Crystal	Case	Functional	Remark	Result
carbon occupying the silicon site at the interface of CaF2 grown on (111)-oriented silicon	1.95×10¹⁴ per cm²	DFT-r2SCAN	an idealized interface; this method failed its lab check	energy change on moving the impurity from the main interface site to a substitutional site in the silicon interior 0.02 eV; energy at the substitutional site in the sixth Si atomic layer relative to the main interface site 0.01 eV; energy at the substitutional site in the third Si atomic layer relative to the main interface site 0.00 eV; solute energy relative to the main interface site (Si site, second atomic layer on the Si side) 0.53 eV; relative energy when substituting for Si in the first Si atomic layer (main interface site = 0) 0.48 eV
β-Al0.5In0.25Ga1.25O3/β-Al0.5In0.5GaO3 heterojunction on β-Ga2O3(001)	-	a dielectric-dependent hybrid+SOC	this method failed a lab check: barrier for holes	valence band offset of β-Al0.5In0.25Ga1.25O3 with respect to β-Al0.5In0.5GaO3 -0.138 eV
film of Ti(0001) on LiTaO3(10−10) (lithium niobate structure)	-	r²SCAN+rVV10	-	equilibrium interfacial distance d_0 1.17 Å
Pbca PdSe2(001) on C2/c V2Se9(110)	-	r²SCAN+rVV10 with HSE06 band edges	-	valence band offset of PdSe2 with respect to V2Se9 0.35 eV
LaOBr(001)/CoSi2(110)	-	r²SCAN+rVV10	this method missed its lab check	film ε_∞,zz (z along the surface normal) 4.27
Fm-3m Na2O(110) on P-4m2 CdZnTe2(100) [zincblende (110)]	-	r²SCAN+rVV10	-	work of interfacial separation 0.63 J/m^2; closest atomic contact across the interface 1.87 Å; potential step due to the interface dipole -1.82 eV
R-3m MoB2(10-14) on P-4m2 AlGaAs2(100) [zincblende (110)]	-	r²SCAN+rVV10	this method failed a lab check: work of separation	work of interfacial separation 1.58 J/m^2
In0.5Al0.5P0.125Sb0.875/GaSb on GaSb(001)	-	HSE06+SOC	-	conduction band offset of GaSb with respect to In0.5Al0.5P0.125Sb0.875 -0.334 eV; valence band offset of In0.5Al0.5P0.125Sb0.875 with respect to GaSb -0.159 eV; calculated band gap of In0.5Al0.5P0.125Sb0.875 1.082 eV; calculated band gap of GaSb 0.589 eV
P_Si at the Ti(0001)/4H-SiC(0001) interface	3.05×10¹⁴ per cm²	DFT-r2SCAN	the cell has a built-in field; a lone dopant may differ; an idealized interface; this method failed its lab check on Si and Ge	n-type Schottky barrier height 0.61 eV; Schottky barrier height for holes 1.99 eV
monoclinic MoO2(010)/Pt3Si(11-1)	-	r²SCAN+rVV10	-	work of interfacial separation 1.94 J/m^2; closest atomic contact across the interface 1.66 Å; contact potential difference V_CPD 0.75 eV
amorphous MgSiO3/4H-SiC	-	r²SCAN with hybrid band edges	a learned potential made the glass; this method failed a lab check: barrier for electrons	conduction band offset of MgSiO3 with respect to 4H-SiC 1.909 eV
Sr2Ta2O7(010)/SrTiO3(110)	-	r²SCAN+rVV10	-	work of interfacial separation 1.08 J/m^2; closest atomic contact across the interface 2.39 Å; potential step due to the interface dipole -0.31 eV
film of Ir(001) on Si-ended La2SiO5(010) (X1 oxyorthosilicate structure)	-	r²SCAN+rVV10 with HSE06 band edges	-	Schottky barrier to the conduction band 2.89 eV
CuGaSe2(110)/AlAs(110)	-	r²SCAN+rVV10	-	work of separation (WoS) 1.51 J/m^2; minimum atom–atom separation across the interface 2.35 Å; interface dipole barrier 0.06 eV
Ra(110)/AlSb(110)	-	r²SCAN+rVV10	this method failed a lab check: work of separation	work of interfacial separation 1.09 J/m^2
VH2 on GaAs(001)	-	r²SCAN with HSE06 band edges	this method failed its lab check	Schottky barrier to the conduction band 0.41 eV; Schottky barrier to the valence band 0.82 eV